First-principles data

Task: estimate the PET-OMAD-S (machine-learned potential) result for intermetallic Ta4Mo3W (P4/mmm, #123).
Answer: polycrystalline shear modulus in the Voigt-Reuss-Hill approximation 54.93 GPa, VRH Young's modulus 152.1 GPa, elastic constant C11 314.1 GPa, elastic constant C12 172.0 GPa, elastic constant C13 171.9 GPa and elastic constant C33 314.3 GPa